DFT results

ωB97M-V//ωB97X-D3(BJ) predicts that gaseous RhF⁻ (quartet, anion of: rhodium monofluoride) (remark: the doublet is spin-contaminated, so the true gap may differ much; a ground state's spin is unsure) has an Eel(doublet) − Eel(quartet) of -0.05 eV.